| compound | space group | case | theory | remark | result |
|---|---|---|---|---|---|
| zinc-blende AlP | F-43m | C on P's site, charge -1, no free-carrier scattering | PBEsol (partly with r2SCAN force constants) + T-matrix and Boltzmann transport | the same calculation in r2SCAN missed its lab check on dopants that give free carriers; the defect's scattering is probably a little low | κ_L at 300 K with 1 × 10¹⁷ defects/cm³ 82.6 W/m-K; κ_lat(300 K) at a defect concentration of 1×10¹⁸ cm⁻³ 82.2 W/m-K; κ_ph (T = 300 K, n_def = 1 × 10¹⁹ cm⁻³) 78.7 W/m-K; phonon thermal conductivity at 300 K and a defect density of 1 × 10²⁰ cm⁻³ 60.2 W/m-K; lattice thermal conductivity κ_L (300 K, 1e21 defects/cm³) 29.9 W/m-K |
| non-crystalline InGaZnO4 | - | O atom (bonded to 1 In and 2 Zn; to 1 In and 3 Zn without the defect; 3.70 Å from the defect) at an O vacancy (charge 0; the missing O was bonded to 1 Ga and 2 Zn; nearest metals Zn at 1.6 Å, Ga at 1.7 Å, Zn at 1.8 Å, Zn at 2.7 Å and Zn at 3.3 Å) | r²SCAN | not checked against measurements; a learned potential made the glass; with the core hole its sign may differ | initial-state O 1s core-level shift (CLS) from the mean O binding energy in the defect-free film 0.02 eV; initial-state O 1s core-level binding energy shift relative to the same atom in the defect-free structure -0.19 eV |
| cleavage of an isolated Co(CO)⁻ ion into Co⁻ and neutral CO | - | - | ωB97M-V//ωB97X-D3(BJ) | not checked against measurements; unsure, as CCSD(T) disagrees; spin-contaminated | ΔE_diss(0 K) 0.61 eV |
| an O vacancy near the interface of amorphous Al2O3 on amorphous In3GaZn2O8 | - | 3.2 Å into the amorphous Al2O3 from interface 2, at a site bonded to 3 Al, Fermi level at the VBM of amorphous In3GaZn2O8, against O2 molecules | HSE06 | one site in one model; not checked against measurements | E_form(q = +1) 3.55 eV; E_form(q = 0) 6.32 eV |
| atomic H adsorbed on Al/Ni-terminated NiAl(110) precovered with 2.4 (Cp) per nm² | - | surface cell area 1.64 nm² | r2SCAN+rVV10//rev-vdW-DF2 | the same calculation in rev-vdW-DF2 missed its lab check on clean surfaces; the search may have missed a lower arrangement of the layer | formation energy referenced to gas-phase H2 -0.43 eV |
| the gas-phase reaction TiCl3(acac) → TiCl3 + acac | - | acac: acetylacetonato | ωB97M-V//PBE0-D3(BJ) | not checked against measurements; unsure, as CCSD(T) disagrees | bond strength as the dissociation enthalpy at T = 298 K 345.4 kJ/mol; reaction Gibbs free energy at 298 K and 1 bar 283 kJ/mol; reaction Gibbs free energy at 500 K and 1 bar 240 kJ/mol; reaction Gibbs free energy at 700 K and 1 bar 198 kJ/mol |
| reaction TaCp(CO)4* + H* → Ta(CO)4* + CpH* on Al-terminated Al3Ta(110) | - | - | rev-vdW-DF2 | this method puts whole depositions too far uphill | reaction energy for separately adsorbed reactants and products -0.98 eV |
| alpha-quartz O2Si | P3221 | carbon-lithium pair (C_{O}–Li_{i}), defect charge 0, C1 point symmetry | PBEsol at r2SCAN's lattice | further local modes may be missing | average C–Si bond length over 3 bonds to the defect C 1.841 Å |
| gas-phase ligand exchange via proton transfer MoCl4 + HN(CH3)2 → Mo(N(CH3)2)Cl3 + HCl | - | - | r2SCAN-D4//ωB97X-D3(BJ) | the same calculation in ωB97M-V missed its lab check on activation energies | enthalpy barrier at 298 K with respect to the free reactants on the triplet potential energy surface 24.8 kJ/mol |
| the second intermediate in the aqueous cleavage of the Si-O bond of Si(OSiH3)2(OH)-OSiH3 (a cluster model of SiO2) by acid hydrolysis with H3O⁺ | - | 3 further explicit waters, etchant at 1 mol/L, associative path; at this point: adduct | ωB97M-V/SMD//B3LYP-D4 | a structure keeps a stray imaginary mode | Wiberg bond index of the Si–O bond to the leaving group 0.36; charge of the central Si in Knizia's intrinsic atomic orbital scheme 1.89 e; partial charge on the leaving oxygen from intrinsic atomic orbital analysis -0.84 e |
| gas-phase reaction Sb(SH)3 → Sb(SH)2 + SH | - | - | r2SCAN-D4//PBE0-D3(BJ) | not checked against measurements | bond strength as the dissociation enthalpy at T = 298 K 245.1 kJ/mol |
| amorphous indium gallium zinc oxide with an atomic ratio of In:Ga:Zn = 1:1:4 | - | Zn atom (bonded to 4 O at 1.89 to 2.03 Å), quenched, defect-free, sample ID 4 | LAK on r2SCAN geometries | such values missed their lab check; a learned potential made the glass; the sign means little, as η is near 1 | ⁶⁷Zn NMR quadrupolar coupling parameter C_Q -21.8 MHz |
| Mn_6 cluster supported on a WSe2 monolayer | - | most stable 3D or vertical isomer | r2SCAN+rVV10 | the program warned about an electronic state | minimum Mn–Mn distance within the cluster 2.55 Å; closest contact with a surface Se atom 2.61 Å; cluster net charge from Bader analysis 1.45 e; total Hirshfeld spin moment of the cluster 0.1 Bohr magnetons; adhesion energy relative to the free cluster frozen in its supported geometry (positive = bound) 2.07 eV |
| monoclinic HfO4Zr | P21 | zinc at an interstitial site, alloy with ordered site occupancies | r2SCAN with HSE06 band edges | a lower state may be missing | E_ZPL (hole capture, initial charge 0) 3.96 eV; E_rel (h⁺ capture at q = 0) 1.18 eV; avg. phonon energy (h⁺ capture at q = 0) 59 meV; S (Huang–Rhys, lower bound) for h⁺ capture at q = 0 20.1; classical barrier height E_b for nonradiative h⁺ capture at q = 0 1.63 eV; PL FWHM (300 K, hole capture, initial charge 0) 0.69 eV |
| surface reaction Al(Me-amd)I(ads) → AlI(ads) + Me-amd(ads) on RhAl(110) with mixed Al/Rh termination | - | Me-amd: N,N'-dimethylacetamidinate | harmonic transition-state theory on r2SCAN+rVV10//rev-vdW-DF2 | the same calculation in rev-vdW-DF2 missed its lab check on barriers; a pose with a barely broken bond is lower; DFT didn't follow the whole path | lg(k_fwd/s⁻¹) at 200 °C 2.8; lg(k_fwd/s⁻¹) at 300 °C 4.1; lg(k_fwd/s⁻¹) at 400 °C 5.0 |
| alpha-Al2O3 | R-3c | substitutional carbon on the aluminum site, lowest-energy structure taken separately for each charge | DD-r2SCAN | not checked against measurements | relaxation volume in charge state -1 with the Fermi level at the valence band maximum 1.5 Å3; relaxation volume in charge state -1 with the Fermi level at the conduction band minimum -6.5 Å3; change in formation energy per unit tensile biaxial strain in the (001) plane for charge state -1 with the Fermi level at the valence band maximum -63 meV/%; strain derivative of the defect formation energy under uniaxial tension along [100], charge state -1, Fermi level at the VBM -22 meV/% |
| rock-salt NZr | Fm-3m | cell and coordinates from the r²SCAN meta-GGA | PBEsol + Boltzmann transport with a constant relaxation time | the same calculation in r2SCAN missed its lab check on Hall coefficients for a constant mean free path | ordinary Hall coefficient for ω_cτ ≪ 1 at 295 K (R_H < 0 for electrons) -1.26 ×10⁻¹⁰ m³/C |
| cubic AsIn | F-43m | (110) APB, laterally shifted from the ideal geometry, n = 2×10²⁰ cm⁻³ | LDA on r2SCAN geometries | not checked against measurements | fault energy per unit area 368 mJ/m² |
| RhCp(CO) adsorbed on Si-terminated MnP-type RhSi(011) (axes b < a < c) | - | - | rev-vdW-DF2 | - | d_min(Rh–Si), adsorbate Rh to surface Si 2.42 Å; shortest bond from adsorbate Rh to surface Rh 2.75 Å; d_min(C–Rh), adsorbate C to surface Rh 2.06 Å; r_max(Rh–C), adsorbate-internal bonds 2.29 Å; r_max(C–C), adsorbate-internal bonds 1.44 Å; carbon–oxygen bond length in the adsorbate 1.18 Å |
| CH3CH(CH3)NH2 adsorbed on Rh(111) | - | - | rev-vdW-DF2 | this method missed its lab check on binding energies | harmonic-oscillator adsorption free energy at 10 Pa, 200 °C -0.15 eV; harmonic-oscillator adsorption free energy at 10 Pa, 300 °C 0.11 eV; harmonic-oscillator adsorption free energy at 10 Pa, 400 °C 0.36 eV |
| a free-standing (001) film of 2 cation layers cut from tetragonal (P42/nmc) HfO2 | - | indexed on a 3.6 × 3.6 × 5.2 Å cell, bare, held to its symmetry | PBEsol on r2SCAN+rVV10 geometries | not checked against measurements; keeps its phase only while its symmetry is held | E_surf (mean of both faces) 1.33 J/m²; relative energy ΔE referenced to monoclinic P21/c bulk 1187.9 meV per cation; abs. face-to-face vacuum-level offset 0.00 eV |
| wurtzite Al0.75Sc0.25N with La on 16.7% of the cation sites | - | (0001) film at 0% biaxial strain, one quasi-random Al28Sc12La8N48 cell, uniform polarization reversal through the layered hexagonal structure | PBEsol | the same calculation in r2SCAN+rVV10 missed its lab check; real films switch at far lower fields | theoretical intrinsic coercivity from the steepest slope of the polarization-reversal path, forward 22.8 MV/cm; intrinsic switching field from the maximum slope of the energy path, backward 25.7 MV/cm |
| SiGe (F-43m) with B on 3.7% of the Ge sites (8.7×10²⁰ cm⁻³) | - | ordered alloy, periodic array of neutral dopants, at the undoped r2SCAN lattice, no spin-orbit coupling | HSE06 on r2SCAN geometries | not checked against measurements | depth of the Fermi level below the VBM (pristine host, same hole density, compensating jellium) 0.334 eV |
| the reaction Ru(CH2CHCH2)2* → Ru(CH2CHCH2)(CH2CCH2)* + H* on Ru(0001) | - | - | r2SCAN+rVV10//rev-vdW-DF2 | this method puts whole depositions too far uphill | reaction energy for separately adsorbed reactants and products -0.44 eV |
| CH3NCH2 adsorbed on δ-Ni2Si(100) (b < a < c setting) with Ni termination | - | - | r2SCAN+rVV10//rev-vdW-DF2 | the same calculation in rev-vdW-DF2 missed its lab check on binding energies | harmonic-oscillator adsorption free energy at 10 Pa, 200 °C -0.40 eV; harmonic-oscillator adsorption free energy at 10 Pa, 300 °C -0.16 eV; harmonic-oscillator adsorption free energy at 10 Pa, 400 °C 0.08 eV |
| gaseous MoH2(HCOO)Cp | - | - | r2SCAN-D4//ωB97X-D3(BJ) | a ground state's spin is unsure | E_S − E_T 0.8 kJ/mol |
| bare W(110) slab | - | O atom (bonded to C, and to 2 W of the surface; one of 2 alike) of intact adsorbed Mo(CO)6, surface coverage 0.88 nm⁻² | r2SCAN ΔSCF on r2SCAN+rVV10 geometries | its lab check passed, but had no case like this; at best metastable, as a reacted form is lower | O 1s core-level binding energy (CLBE, Fermi-level reference, aligned to one measured peak) 531.36 eV |
| CN⁻ formation by electron attachment to gas-phase ICN with loss of a neutral iodine atom | - | parent molecule: cyanogen iodide | ωB97M-V//ωB97X-D3(BJ) | not checked against measurements | 0 K thermochemical limit for the reaction -0.70 eV |
| gaseous Ga(SiH3) | - | name: (silyl)gallium | B2GP-PLYP-D3(BJ)//ωB97X-D3(BJ) | not checked against measurements | vertical IP 7.63 eV; AIE 7.31 eV; vertical electron affinity EA_v 0.49 eV; adiabatic EA 0.57 eV; vertical photodetachment energy of the anion 0.62 eV |
| amorphous indium gallium zinc oxide with an atomic ratio of In:Ga:Zn = 3:1:1 | - | O atom (neighbours Zn at 1.95 Å (which has 4 O), In at 2.11 Å (5 O), In at 2.15 Å (6 O), In at 2.20 Å (6 O); 2.27 Å from the defect) at an O vacancy holding one H (charge +1; as H on metal; the missing O was bonded to 1 In and 3 Zn; nearest metals Zn at 2.0 Å, Zn at 2.1 Å, Zn at 2.4 Å, In at 2.5 Å and In at 3.0 Å) | r²SCAN | not checked against measurements; a learned potential made the glass; without the cell's charged background, about 0.2 eV higher per unit of positive charge; with the core hole its sign may differ | initial-state O 1s core-level shift (CLS) from the mean O binding energy in the defect-free film 0.48 eV; initial-state O 1s core-level binding energy shift relative to the same atom in the defect-free structure 0.89 eV |
| gaseous Ta(CH2Ph)Cl4⁻ | - | doublet, anion of: (benzyl)tetrachlorotantalum | ωB97X-D3(BJ) | - | zero-point energy 3.359 eV |
| Ba3Ti2O7 in the Ruddlesden-Popper structure | - | (001) film at 0% biaxial strain, space group Fmm2 | PBEsol | not checked against measurements | deformation energy vs. the unstressed lattice 0.1 meV per formula unit; average in-plane stress σ_avg (> 0 for tension) 0.0 GPa |